Calculations on Nd3Cu2Ti(PO4)(SO4)3(TeO3)4 (space group P1) with r²SCAN+U yield a volume of 14 Å³ per atom.

With the study of doping limits (r²SCAN+rVV10, against HSE06's band edges), we obtain for Bi1 S2 Sb1 Te1 (space group Pnma, #62) a p-type doping limit above the valence-band top of 0.39 eV and a n-type doping limit below the conduction-band bottom of 0.19 eV.

With DFT (PBEsol), we obtain for Ca1 Hf2 N3 O1 Sc1 (space group P4/nmm, #129) a calculated band gap of 0.0 eV.

With HSE06 (on a learned potential's structures, which DFT didn't relax again where its forces were small, with any size correction from that potential's own relaxations, and in HSE06's lattice), we obtain for Ge4 Mg1 Ni7 O16 (space group R-3m, #166) (ion: O, by: vacancy, directions: 3) (remark: here with no correction for the supercell's size) a migration barrier for O by vacancies in all three directions, by HSE06 of 1.39 eV.

With r²SCAN+rVV10, we obtain for Bi1 Na1 O3 (space group P-31c, #163) a formation energy of -1.3 eV per atom.

With r2SCAN meta-GGA, we obtain for Ge5 Pr2 Ru3 (101) (space group P4/mnc, #128) a surface energy of 1.2 J/m².

Calculations on Ca1 La1 Ni1 O6 Ta1 (space group P2_1, #4) with r²SCAN+U yield a calculated band gap of 4.2 eV.

With r2SCAN meta-GGA, we obtain for the H_i defect in Ga1 In3 Pd4 Sb4 (space group P-43m, #215) a binding energy of one added H atom of -0.78 eV, a volume that one added H atom takes up of 6.6 Å³ and a change of the cell's net moment with one H atom added of 0.00 μB.

Calculations on ordered Mg0.5Cd0.5S (space group P4/mmm, #123) with HSE06 hybrid DFT yield a calculated band gap of 1.2 eV.

Calculations on Ge1 Ni2 P1 Sr2 (102) (space group P2_1, #4) (no spin) with r2SCAN meta-GGA yield a work function of 3.2 eV.

With r2SCAN meta-GGA, we obtain for Au1 Ca17 Mo5 O36 Re1 (1-20) (space group P1, #1) (remark: may be polar) a surface energy of 0.9 J/m².

Calculations on O20 S3 Te6 (space group Pm, #6) with HSE06 hybrid DFT yield a calculated band gap of 3.4 eV.

With r²SCAN+rVV10, we obtain for B1 Hg1 Li1 S5 Zn2 (space group P1, #1) a formation energy of -0.8 eV per atom.

With r²SCAN+rVV10, we obtain for Cs2InGaTeS3 (space group Cm) a shear modulus of 6 GPa and a Young's modulus of 17 GPa.

Calculations on As1 Cd1 In1 Te1 (space group Pmn2_1, #31) with HSE06 hybrid DFT yield a calculated band gap of 0.7 eV.

With DFT (PBEsol), we obtain for C4 Hf3 N2 Ti1 Zr2 (space group Pmma, #51) a density of 9.90 g/cm³, an energy above competing phases of 42 meV/atom and a states at Fermi level of 0.22 per eV per atom.